Computed values

According to r²SCAN, NPaTh3 in Pm-3m has a shear modulus G of 51 GPa and an elastic modulus (E) of 130 GPa.
According to GGA-PBE, Lu3S4 in Pm-3m has a shear modulus G of 53.1 GPa and an elastic modulus (E) of 132 GPa.
At the GGA-PBE level, β′-RuTa shows a shear modulus G of 73 GPa and an elastic modulus (E) of 200 GPa. In experiments on it, the Young's modulus is 250 GPa (L1_0).
According to r²SCAN, Eu2VO4 in I4/mmm has a shear modulus G of 78 GPa and an elastic modulus (E) of 202 GPa.
At the r²SCAN+rVV10 level, Ga2Se4Zn in P-42m shows a shear modulus G of 30 GPa and an elastic modulus (E) of 76 GPa.
At the r²SCAN level, B6HfScW2 in Amm2 shows a shear modulus G of 240.4 GPa and an elastic modulus (E) of 561 GPa.
According to r²SCAN+rVV10, AuCs3O4Pd in P1 has a shear modulus G of 10 GPa and an elastic modulus (E) of 28 GPa.
At the r²SCAN level, EuOs2B2 in Fddd shows a shear modulus G of 61 GPa and an elastic modulus (E) of 165 GPa.
According to r²SCAN, ZrReB in Pmma has a shear modulus G of 112.5 GPa and an elastic modulus (E) of 291 GPa.
At the r²SCAN level, BCrO3 in R-3c shows a shear modulus G of 125 GPa and an elastic modulus (E) of 314 GPa.
At the r²SCAN+rVV10 level, Be2F5K in P31m shows a shear modulus G of 20 GPa and an elastic modulus (E) of 49 GPa.
At the r²SCAN level, N2W in P-6m2 shows a shear modulus G of 241 GPa and an elastic modulus (E) of 597 GPa.